First-principles data

Crystal  Symmetry  Case  Method  Remark  Result
BaThP$_2$O$_8$  C2/c  neutral Th-site vacancy, 48-atom cell  PBEsol+SOC  -  total magnetic moment per cell 3.94 μB; maximum local spin moment 0.424 μB; maximum on-site orbital magnetic moment (absolute value) 0.008 μB
silicon-III  -  Cr substitutional, 1 in 64  DFT (PBEsol)  doubtful: the moment doesn't fit the electron count, so bands are partly filled on this k-mesh  total magnetic moment per cell 2.25 μB; maximum local spin moment 2.097 μB
Al2Se2Te  I41md  As substituting for Se, 1 in 16  TM  -  total magnetic moment per cell 1 μB; maximum local spin moment 0.288 μB
Na$_2$CdSTe  P3m1  N substituting for S, 25% N  DFT (PBEsol)  -  total magnetic moment per cell 1 μB; maximum local spin moment 0.724 μB